| compound | symmetry | method | result |
|---|---|---|---|
| tetragonal Bi<sub>2</sub>Pt<sub>2</sub>ZrMg | #122 | r2SCAN meta-GGA | √⟨u²⟩ per Cartesian component for Mg at 0 K 0.061 angstrom; √⟨u²⟩ per Cartesian component for Zr at 0 K 0.035 angstrom; √⟨u²⟩ per Cartesian component for Pt at 0 K 0.031 angstrom; √⟨u²⟩ per Cartesian component for Bi at 0 K 0.030 angstrom |
| monoclinic Sn<sub>5</sub>O<sub>6</sub> | #14 | r2SCAN+rVV10 | √⟨u²⟩ per Cartesian component for Sn at 0 K 0.037 angstrom; √⟨u²⟩ per Cartesian component for O at 0 K 0.060 angstrom |
| trigonal CoNiZnF<sub>6</sub> | #163 | r2SCAN+U | √⟨u²⟩ per Cartesian component for Zn at 0 K 0.042 angstrom; √⟨u²⟩ per Cartesian component for Ni at 0 K 0.040 angstrom; √⟨u²⟩ per Cartesian component for Co at 0 K 0.042 angstrom; √⟨u²⟩ per Cartesian component for F at 0 K 0.060 angstrom |
| rhombohedral InTlS<sub>2</sub> | #166 | r2SCAN meta-GGA | √⟨u²⟩ per Cartesian component for Tl at 0 K 0.047 angstrom; √⟨u²⟩ per Cartesian component for In at 0 K 0.041 angstrom; √⟨u²⟩ per Cartesian component for S at 0 K 0.055 angstrom |
| tetragonal V<sub>2</sub>Cu<sub>2</sub>BaO<sub>8</sub> | #122 | r2SCAN meta-GGA | √⟨u²⟩ per Cartesian component for Ba at 0 K 0.039 angstrom; √⟨u²⟩ per Cartesian component for Cu at 0 K 0.042 angstrom; √⟨u²⟩ per Cartesian component for V at 0 K 0.039 angstrom; √⟨u²⟩ per Cartesian component for O at 0 K 0.060 angstrom |
| RbHB2P2O9 | P21/c | r2SCAN meta-GGA | √⟨u²⟩ per Cartesian component for Rb at 0 K 0.058 angstrom; √⟨u²⟩ per Cartesian component for H at 0 K 0.124 angstrom; √⟨u²⟩ per Cartesian component for B at 0 K 0.053 angstrom; √⟨u²⟩ per Cartesian component for P at 0 K 0.042 angstrom; √⟨u²⟩ per Cartesian component for O at 0 K 0.058 angstrom |
| MgIn6WO12 | P-1 | r2SCAN+U | √⟨u²⟩ per Cartesian component for Mg at 0 K 0.048 angstrom; √⟨u²⟩ per Cartesian component for In at 0 K 0.033 angstrom; √⟨u²⟩ per Cartesian component for W at 0 K 0.027 angstrom; √⟨u²⟩ per Cartesian component for O at 0 K 0.054 angstrom |
| cubic Pd | #225 | r2SCAN meta-GGA | √⟨u²⟩ per Cartesian component for Pd at 0 K 0.036 angstrom |